Calculated properties

amorphous In-Ga-Zn oxide (In:Ga:Zn = 1:3:6), O atom (of a hydroxyl; neighbours Ga at 1.96 Å (which has 5 O), Zn at 2.11 Å (5 O); H at 0.981 Å; 0.98 Å from the defect) at interstitial H (charge -1; as a hydroxyl; nearest metals Ga at 2.5 Å, Zn at 2.7 Å, Ga at 2.8 Å, Zn at 2.9 Å and In at 2.9 Å) / r2SCAN meta-GGA (remark: such values missed their lab check; a learned potential made the glass; metals trap two of the electrons, and in HSE06 such forms are almost never as stable as charge +1; includes a lasting rearrangement of the glass) / ¹⁷O quadrupolar coupling constant C_Q -4.82 MHz / EFG asymmetry parameter η 0.64